DFT results

With r2SCAN shifted to the HSE06 gap, we obtain for the strontium holmium osmium oxide Sr2HoOsO6 (#12) a refractive index at 589 nm (at 19° from a) of 2.24, a refractive index at 589 nm (at 46° from c) of 2.25 and a refractive index at 589 nm (at 37° from b) of 2.33. With r2SCAN+rVV10 shifted to the HSE06 gap, we obtain for ZnMoTeO6 (P21212) a refractive index at long wavelengths of 2.18, an electronic permittivity of 4.76, a refractive index at 589 nm of 2.26, a birefringence at long wavelengths of 0.204, a birefringence at 589 nm of 0.237 and a Abbe number of 22. With r2SCAN+rVV10, we obtain for Na2HgIn2Br6 (C2/m) a nearest neighbours (In–Br) of 2.59 Å, a nearest neighbours (Na–Br) of 2.89 Å and a nearest neighbours (Hg–In) of 3.64 Å. With r²SCAN, we obtain for ThB6 (thorium hexaboride) (#221) an electrons per atom (filled shells, Th 6d) of 2.0, a band centre from the Fermi level (filled shells, Th 6d) of -5.18 eV, an electrons per atom (filled shells, Th 5f) of 0.8, a band centre from the Fermi level (filled shells, Th 5f) of -2.30 eV, an electrons per atom (filled shells, B 2p) of 2.4 and a band centre from the Fermi level (filled shells, B 2p) of -6.34 eV. With r²SCAN, we obtain for LaZrNi8B2 (P6/mmm) an energy of formation of -0.42 eV per atom. Calculations on the platinum indium antimonide Pt3In2Sb (#63) with r²SCAN yield a states at the Fermi level per eV per atom of its element (Pt 5d) of 0.23, a states at the Fermi level per eV per atom of its element (In 5s) of 0.074, a states at the Fermi level per eV per atom of its element (In 5p) of 0.37, a states at the Fermi level per eV per atom of its element (Sb 5s) of 0.065 and a states at the Fermi level per eV per atom of its element (Sb 5p) of 0.42. With r²SCAN, we obtain for CuWO4 (copper tungstate) (#2) a hole mass (at 3° from c) of 3.7 m_e, a hole mass (at 20° from [1−10]) of 12 m_e and a hole mass (at 13° from [110]) of 19 m_e. Calculations on Tl2PbGeBr6 (P21/c) with r2SCAN+rVV10 yield a mean Bader charge (Tl) of 0.70 e, a mean Bader charge (Pb) of 1.18 e, a mean Bader charge (Ge) of 1.02 e and a mean Bader charge (Br) of -0.60 e. Calculations on Eu3FeO6 (Cmc21) with r2SCAN+U yield a nearest neighbours (Fe–O) of 1.88 Å and a nearest neighbours (Eu–O) of 2.24 Å. Calculations on Eu3B8O16 (#2) with r²SCAN yield a magnetisation of 0.88 T and a spin polarisation at Fermi level of 100 %. Calculations on NbSe3 (niobium triselenide) (#63) with r2SCAN+rVV10 yield a states at the Fermi level per eV per atom of its element (Nb 4d) of 0.52 and a states at the Fermi level per eV per atom of its element (Se 4p) of 0.17. Calculations on the strontium aluminum germanide SrAlGe (#194) with r²SCAN yield a shear modulus of 38.2 GPa, a Young's modulus of 91.3 GPa, a Poisson ratio of 0.19, a density of 4.07 g/cm³, a hydrostatic bulk modulus of 45.9 GPa and a universal anisotropy index of 0.46.